DFT results

When Ti2W2Rh (space group I4/mmm) is calculated with r²SCAN, the 11 component of the elastic stiffness tensor in Voigt notation is 390 GPa, the 12 component of the elastic stiffness tensor in Voigt notation is 155 GPa, the 13 component of the elastic stiffness tensor in Voigt notation is 144 GPa, the 33 component of the elastic stiffness tensor in Voigt notation is 374 GPa, the 44 component of the elastic stiffness tensor in Voigt notation is 94.9 GPa and the 66 component of the elastic stiffness tensor in Voigt notation is 102 GPa.

We ran r²SCAN on W3Lu2O12 (space group C2/c) and found that its 46 component of the elastic stiffness tensor in Voigt notation is 1.1 GPa.

When Ga2Ir2CoTi2Mg (space group P-4m2) is calculated with r²SCAN, the 11 component of the elastic stiffness tensor in Voigt notation is 310 GPa, the 12 component of the elastic stiffness tensor in Voigt notation is 81.8 GPa, the 13 component of the elastic stiffness tensor in Voigt notation is 152 GPa, the 33 component of the elastic stiffness tensor in Voigt notation is 212 GPa, the 44 component of the elastic stiffness tensor in Voigt notation is 122 GPa and the 66 component of the elastic stiffness tensor in Voigt notation is 36.3 GPa.

When C16H10CdN6S2 (space group P-1) is calculated with r2SCAN+rVV10, the 45 component of the elastic stiffness tensor in Voigt notation is -4.2 GPa, the 46 component of the elastic stiffness tensor in Voigt notation is 5.3 GPa and the 56 component of the elastic stiffness tensor in Voigt notation is -3.8 GPa.